DFT results

* γ-selenious anhydride: r²SCAN and r²SCAN+rVV10 (remark: signs depend on the cell's orientation) ionic contribution to the Pockels coefficient r51 8.15 pm/V, ionic contribution to the Pockels coefficient r33 6.20 pm/V, ionic contribution to the Pockels coefficient r13 2.09 pm/V, ionic contribution to the Pockels coefficient r42 1.94 pm/V, ionic contribution to the Pockels coefficient r23 -0.77 pm/V